Task: estimate the HSE06 hybrid DFT result for a dangling-bond center P2O≡In• near the interface between Al2O3 and an In-terminated InP(001) substrate (0.4 Å into the InP from interface 2, the lower cation-terminated (001) face of InP against Al2O3, total charge +1, reaction: In-H + H on an anion → bare In + H2) (remark: one path at one site in one model; not checked against measurements).
Answer: initial state energy (EIS) with respect to the isolated neutral DB, gaseous H2 and a hole at the InP valence band edge -1.94 eV and E_saddle w.r.t. isolated dangling bond (q = 0) + H2(g) + hole at the InP VB edge -1.18 eV